Q: What does hybrid DFT (HSE06) give for the (110) surface of Y4NbN5 in I4 (15.8 Å film)?
A: The calculated bandgap is 0.00 eV.

Task: estimate the M11 result for neutral antisite Se on the S sublattice (site 1 of 2) in Pb6S2SeTe3 in C2 (36 atoms per supercell).
Answer: calculated largest gap near E_F 5.678 eV and calculated electronic gap between occupied and empty levels 5.678 eV

Task: estimate the HSE03 result for a slab model of the (110) surface of Y3Pt2Ni (around 12 Å thick, {110} surface in the parent cubic setting, substitutional Co on the outermost Pt sites).
Answer: density of states within about 0.2 eV of the Fermi energy 0.679 states/eV per atom

Q: What does HISS give for the (110) surface of Zr3Fe2Ir in P4/mmm (4.5 Å film)?
A: The calculated bandgap is 0.00 eV.

Q: What does vdW-DF3-opt1 give for Sc5RhAg4 in P4/mmm (remark: doubtful: it includes the strain energy of another functional's geometry)?
A: The E_form is -0.46 eV per atom.

Task: estimate the DFT (LDA) result for Ag3TeSe2SF in Cm.
Answer: orientationally averaged effective hole mass (harmonic average) 0.638 m_e

Task: estimate the DFT (r2SCAN) result for neutral interstitial Tl in NaTl2MnCl6 in I4/m (30 atoms per supercell).
Answer: net spin magnetisation per cell 13 μ_B and largest on-site spin moment 4.467 μ_B

Q: What does SG4 give for the (100) YCoGe2 surface in Cmcm (8.2 Å slab) (remark: doubtful: it includes the strain energy of another functional's geometry)?
A: The surface energy γ is 1.57 J/m².

Q: What does DFT (r2SCAN) give for ScTiO in P4/nmm?
A: The density of states within about 0.4 eV of the Fermi energy is 0.777 states/eV per atom.

Task: estimate the BEEF-vdW result for the (100) AuAg4In surface in Cmmm (8.2 Å slab) (remark: doubtful).
Answer: density of states within about 0.2 eV of the Fermi energy 0.312 states/eV per atom

Task: estimate the DFT-PBEsol result for the (010) Y6CoBr10 surface in P-1 (8.0 Å slab).
Answer: E_vac − E_CBM 3.80 eV

Task: estimate the hybrid DFT (HSE06) result for the (11-20) Co5Pd surface in P-3m1 (7.6 Å slab).
Answer: calculated bandgap 0.00 eV

Task: estimate the hybrid DFT (HSE06) result for a neutral Te vacancy defect in Ag3Te in C2/m (32 atoms per supercell).
Answer: density of states within about 0.4 eV of the Fermi energy 0.150 states/eV per atom

Task: estimate the DFT-PBEsol result for a neutral Ne interstitial defect in K3YCl6 in R-3 (30-atom simulation cell, with respect to the elemental phases) (remark: doubtful: the cell, or its vacuum, may be too small for this result).
Answer: formation energy 0.24 eV

Q: What does r2SCAN+D3(BJ)-ATM give for the (010) TiAg2Cu3Al4 surface in Cm (4.1 Å slab)?
A: The surface energy γ is 1.35 J/m².

Q: What does HISS give for a slab model of the (10-10) surface of Ti3Ni3GeSi2 (~10 Å thick, indexed on the ordered crystal's axes, outermost Si replaced by Pb)?
A: The calculated bandgap is 0.00 eV.